When intermetallic La12AlSn3 (space group P4/mmm) is calculated with MACE-MPA-0 (machine-learned potential), the compression modulus is 38 GPa.

We ran rev-vdW-DF2 on Sn2PtSe6 (tin platinum selenide) (space group C2/m) (biaxially strained by +2% in the (001) plane, cell otherwise fixed) and found that its strain energy per atom is 5.733 meV atom⁻¹ and its average in-plane stress (σ_xx + σ_yy)/2 (tensile > 0) is 1.851 GPa.